Computed values

[hybrid DFT (HSE06)] As1 Na1 Zn1 in P4/nmm: volume per atom = 20.5 Å³ per atom
[r2SCAN+rVV10] CeThO4 in P-3m1: calculated density = 8.69 g/cm3, cohesion energy = 7.63 eV per atom
[r2SCAN+rVV10] Ca3 Se16 Sn7 Sr6 in Pm-3n: total magnetic moment per atom = 0.00 μB/atom
[r2SCAN+rVV10] Ge4 Se14 Y5(001) in C2/m: γ_surf = 0.13 J m-2
[r2SCAN+rVV10] Cs6 In37 Li6 Sc47 Te96 in P-3m1: total magnetic moment per atom = 0.00 μB/atom
[r2SCAN+rVV10] Bi4 Rh3 in C2/m: volume per atom = 22.1 Å³ per atom
[r2SCAN+rVV10] Cs2 S5 Sc4 in P-1: volume per atom = 31.6 Å³ per atom
[hybrid DFT (HSE06)] Cu10 Ge4 Ni1 Zn1 in P2_1/m: volume per atom = 12.8 Å³ per atom
[DFT (r2SCAN)] Al1 Ga6 Ni9 Zn2 in R-3: volume per atom = 11.8 Å³ per atom
[DFT (r2SCAN)] ThPtSn in F-43m: formation enthalpy = -1.18 eV per atom
[DFT (r2SCAN)] Ru10 Sr1 Ta19 in P4/mmm (remark: the magnetic order is undecided): total magnetic moment per atom = 0.03 μB/atom
[r2SCANh] NaSr4SiS4 in C2: theoretical electronic band gap = 1.60 eV
[DFT (r2SCAN)] MnGa14SiAs16 in Cm: calculated density = 5.15 g/cm3, formation energy ΔE_cp relative to the most competing phases = 18 meV/atom, cohesion energy = 3.34 eV per atom
[r2SCAN+rVV10, with faces that a learned potential relaxed and DFT didn't] La4Ni2GaSi3BrF in R3m: E_form of a 5 nm particle from MLFF-relaxed slabs not re-relaxed in DFT = -1.207 eV per atom
[DFT (r2SCAN)] C2 Mo1 Ta1(10-11) in P6_3/mmc: γ_surf = 2.65 J m-2
[DFT (r2SCAN)] O6 Pb1 Sn2 in P4_2/mnm: volume per atom = 12.7 Å³ per atom